Calculated properties

| Compound | Case | Theory | Remark | Initial-state contribution to the O 1s binding energy shift from the average over O atoms in the defect-free film [eV] | O 1s binding energy shift without final-state effects, relative to the same atom in the absence of the defect [eV] |
|---|---|---|---|---|---|
| amorphous InGaZnO4 (cooled at 3 K/ps) | O atom (bonded to 1 In and 2 Ga; 2.55 Å from the defect) at an O vacancy holding two H (charge 0; as two H on metals; the missing O was bonded to 3 In and 1 Zn; nearest metals Zn at 1.9 Å, In at 2.2 Å, In at 2.2 Å, In at 2.3 Å and Ga at 3.1 Å) | r2SCAN meta-GGA | not checked against measurements; a learned potential made the glass; with the core hole its sign may differ | -0.38 | 0.02 |